Within r²SCAN+SOC, electrons in Rb2HgSnTe4 in I-42m (remark: The undoped crystal's own electrons and holes change the coefficient by 10 μV/K or more up to 10¹⁸ per cm³ at 900 K, and the second set's often at heavier doping and lower temperature too. Those values hang on the gap, and on giving electrons and holes the same relaxation time. r2SCAN usually makes a gap too narrow. HSE06 gives these bands a gap of 1.00 eV) is found to have a S (900 K, doping 1e+18 cm⁻³) of -305 μV K⁻¹, a S (900 K, doping 1e+19 cm⁻³) of -298 μV K⁻¹ and a S (900 K, doping 1e+20 cm⁻³) of -148 μV K⁻¹.

Holes in V2ScAgO7 in C2 was studied in r²SCAN+SOC, where its S (900 K, doping 1e+18 cm⁻³) equals 766 μV K⁻¹, its S (900 K, doping 1e+19 cm⁻³) equals 567 μV K⁻¹, its S (900 K, doping 1e+20 cm⁻³) equals 369 μV K⁻¹ and its S (900 K, doping 1e+21 cm⁻³) equals 170 μV K⁻¹.